Computed values

Mg3Ga2Sn2 (C2/m) by r²SCAN -> absorption of a small sphere in water (400 to 700 nm) 8.2 μm²/μm³, absorption of a small sphere in water (700 to 1350 nm) 4.9 μm²/μm³
Na3In2GaO6 (C2/m) by r²SCAN -> mean Bader basin volume (Na) 7.9 Å³, mean Bader basin volume (In) 11.7 Å³, mean Bader basin volume (Ga) 7.5 Å³, mean Bader basin volume (O) 14.2 Å³
orthorhombic PuPaRbO6 (Imma, no. 74) by r²SCAN shifted to the HSE06 gap -> theoretical onset above band gap 0.18 eV, onset of direct absorption at 10 per μm 3.15 eV, direct absorption at 589 nm 0.00 per μm, efficiency of an ideal solar cell 0.5 μm thick by direct absorption 8.5 %
tetragonal SrCsHF2 (P4/mmm, no. 123) by r²SCAN -> electron density of states mass 1.5 m_e, effective density of conduction states at 300 K 4.7e+19 per cm³, distance to the next conduction band 0.55 eV, hole mass 0.90 m_e, hole density of states mass 1.6 m_e, effective density of valence states at 300 K 5.2e+19 per cm³
MnInTeO6 (Pc) by r²SCAN+U shifted to the HSE06 gap -> theoretical onset above band gap 0.45 eV, onset of direct absorption at 10 per μm 2.77 eV, direct absorption at 589 nm 0.00 per μm, efficiency of an ideal solar cell 0.5 μm thick by direct absorption 6.2 %
monoclinic PtNa2S3 (C2/m, no. 12) by r²SCAN shifted to the HSE06 gap -> refractive index at 589 nm (perpendicular to the ab plane) 2.86, refractive index at 589 nm (along a) 3.40, refractive index at 589 nm (along b) 3.45
rhombohedral Sc7NBr12 (R-3, no. 148) by r²SCAN+rVV10 -> net moment 0.00 μB per atom
Fe8Al4C (Pmm2) by r²SCAN -> largest spin moment within a sphere 2.78 μB
monoclinic PbAs2O4 (P21/c, no. 14) by HSE06 -> theoretical band gap 3.97 eV
orthorhombic Sn7Ru2Sr3 (Cmmm, no. 65) by r²SCAN -> elastic constant (C44) 13.5 GPa, elastic constant (C55) 27.0 GPa, elastic constant (C66) 20.3 GPa
IrPd2Sn4 (R-3m) by r²SCAN -> shear modulus 38.9 GPa, Young's modulus 105 GPa, Poisson ratio 0.35, density 9.95 g/cm³, hydrostatic bulk modulus 113 GPa, universal anisotropy index 0.55
Ca2MnP2 (Ibam) by r²SCAN -> mean electron mass 0.67 electron masses
orthorhombic SnScCuTe2Se (Cmcm, no. 63) by r²SCAN -> field gradient Vzz (Cu) -0.77 ×10²¹ V/m², field gradient's asymmetry (Cu) 0.65, quadrupole coupling size (Cu) 4.10 MHz, highest NQR line (Cu) 2.19 MHz, field gradient Vzz (Sc) -1.15 ×10²¹ V/m², field gradient's asymmetry (Sc) 0.05
monoclinic FeHF4 (C2/c, no. 15) by r²SCAN+U+rVV10 -> electron density of states mass 41 m_e, effective density of conduction states at 300 K 6.7e+21 per cm³, distance to the next conduction band of its spin 0.00 eV, hole mass 11 m_e, hole mass within layers 7.5 m_e, hole density of states mass 10 m_e
triclinic Pu3ZnBa4O12 (P-1, no. 2) by r²SCAN+U -> mean Bader basin volume (Ba) 23.6 Å³, mean Bader basin volume (Zn) 10.0 Å³, mean Bader basin volume (Pu) 14.6 Å³, mean Bader basin volume (O) 14.3 Å³
monoclinic Ga2Au4Mg3 (C2/m, no. 12) by r²SCAN -> electrons per atom (filled shells, Au 5d) 9.7, band centre from the Fermi level (filled shells, Au 5d) -5.15 eV, electrons per atom (filled shells, Ga 4s) 1.5, band centre from the Fermi level (filled shells, Ga 4s) -6.68 eV, electrons per atom (filled shells, Ga 4p) 2.9, band centre from the Fermi level (filled shells, Ga 4p) -3.65 eV